Calculated properties

## ordered Mg2Sn0.5Si0.5O4 (space group P3m1, #156), under uniaxial strain of +2% in the [1-100] direction, other dimensions fixed
LDA results
mean electron mass: 0.41 m_e

## Cl1 I1 Te1 Zr1 (space group R3m, #160)
HSE06+D3(BJ) results
calculated smallest direct gap: 1.246 eV
hole mass (harmonic mean over directions): 0.764 m_e

## ordered Hf0.5Zr0.5B (space group P4/mmm, #123), with the lattice vectors of HfZrC2
PBEsol results
remark: without LO-TO splitting
top optical phonon: 645 cm-1

## C1 Hf1 Nb1 S1 (space group P-6m2, #187)
r2SCAN results
density of states within about 0.4 eV of the Fermi level: 0.323 states/eV per atom

## 3R-InAgO2, applied [1-100]–[11-20] shear of +1.12%
SCAN+rVV10 results
remark: doubtful
hole mass (harmonic mean over directions): 1.090 m_e

## Mg2Hg3S5 (space group I-4m2)
rSCAN results
mean electron mass: 0.15 m_e

## Fe3 Ir13 (space group Amm2, #38)
r2SCAN results
volume: 13.9 Å³/atom

## Al1 Cu1 S1 Te1 (space group C2, #5)
B1WC results
calculated band gap: 1.76 eV